Calculated properties

Calculations on a chromium atom occupying an indium lattice site in bixbyite In₂O₃ (charge 0, spin 3/2, on the In site with 6 O at a mean 2.18 Å, about S6 symmetry, nucleus: In with 6 O at 2.13 to 2.23 Å, 3.31 Å from the atom with the most spin, mean of 6 alike) with HSE06 yield a CQ(¹¹⁵In) of 123 MHz, a η_EFG of 0.81, a N↑ − N↓ in the atom's Voronoi cell of 0.005 electrons, a PAW-sphere s spin population of the atom of 0.004 electrons and a p-projected spin magnetization within the atom's PAW sphere of 0.002 electrons.